Formula	Symmetry	System	Theory	Remark	Smallest-magnitude principal value of the ⁹¹Zr hyperfine tensor [MHz]	A(⁹¹Zr) principal value (middle in magnitude) [MHz]	A(⁹¹Zr) principal value (largest in magnitude) [MHz]
baddeleyite (zirconium oxide)	-	interstitial H next to interstitial H, charge +1, spin 1/2, about C1 symmetry, nucleus: Zr with 7 O at 2.05 to 2.29 Å, 3.32 Å from the atom with the most spin	DFT-HSE06	hardly checked against measurements for such a metal; this charge is never the stable one; much of the isotropic part may be the PAW potential's error; the isotropic part is numerically unsure by about 3 MHz; the orbital term is left out, and may be large; the isotropic part lacks core polarization	6.14	9.34	11.2
HfZrO4	Pc	vacancy of Hf, polar orthorhombic phase, Hf and Zr in alternate (001) planes, charge -1, spin 1/2, about C1 symmetry, nucleus: Zr with 7 O at 1.98 to 2.29 Å, 4.63 Å from the atom with the most spin	DFT-HSE06	the state is in doubt; the isotropic part is numerically unsure by about 3 MHz; the isotropic part lacks core polarization	0.47	0.52	-1.41